Simulation summary

r2SCAN meta-GGA gives tetragonal Ru$_{2}$LaSi$_{2}$ in No. 139 a bulk elastic modulus of 126 GPa.
diffusion Monte Carlo on cohesion (with LDA's fixed nodes) gives Na4Al3Si3O12(OCN) in Ccc2 a DMC cohesive energy of 5.83 eV/atom.
r2SCAN meta-GGA predicts that Ti5S4 in I4/m has a bulk elastic modulus of 102 GPa.
r2SCAN meta-GGA gives monoclinic InMgCuTe$_{3}$ in No. 8 a computed bandgap of 0.82 eV.
r²SCAN+U gives tetragonal Cu$_{3}$GdBa$_{2}$O$_{6}$ in No. 123 a ΔH$_{f}$ of -2.17 eV/atom.
r2SCAN meta-GGA predicts that Ag3BiO4 in P63/mmc has a computed bandgap of 0.00 eV.
r2SCAN meta-GGA predicts that the (100) face of Cr3Si-type HgTi$_{3}$ has an electron work function of 3.74 eV.
r2SCAN meta-GGA gives orthorhombic NiSi in No. 62 a shear modulus μ of 92 GPa and an E-modulus of 236 GPa. Measurements on NiSi (Pnma) find a Young's modulus of 132 GPa (average for polycrystalline thin film).
r²SCAN+rVV10 gives Cu3FeS8 in R-3 a density ρ of 4.61 g/cm³, an energy relative to competing phases of 11 meV per atom, a cohesive energy of 3.79 eV/atom and a DOS at E$_{F}$ of 0.36 per eV per atom. In the lab, Cu3FeS8 (fukuchilite, pyrite group, Pa-3) shows a density of 4.8 g/cm³ (calculated from X-ray cell).
r2SCAN meta-GGA gives monoclinic BaSe$_{2}$O$_{5}$ in No. 14 a bulk elastic modulus of 39 GPa.
r2SCAN meta-GGA predicts that HoNiAl₂ in Cmcm (remark: 4f levels left out) has a computed bandgap of 0.00 eV.
r2SCAN meta-GGA gives rhombohedral Al$_{4}$CdP$_{4}$Se in No. 160 a bulk elastic modulus of 82 GPa.
G0W0 with spin-orbit coupling predicts that cubic BAs in No. 216 has a computed bandgap of 1.99 eV. In experiments on BAs (F-43m), the band gap is 1.82 eV (zincblende).
r2SCAN meta-GGA gives Cu2HgSiTeS3 in Cm a ΔH$_{f}$ of -0.38 eV/atom.
r2SCAN meta-GGA predicts that the (100) face of tetragonal Cu$_{2}$Y$_{3}$ in No. 127 has a γ$_{surf}$ of 1.08 J/m^2.
r²SCAN+rVV10 predicts that orthorhombic MgSeO$_{3}$ in No. 62 has a ΔH$_{f}$ of -1.81 eV/atom. As measured, MgSeO3 (phase not stated) has a formation enthalpy of -900.34 kJ/mol (298.15 K, solution calorimetry).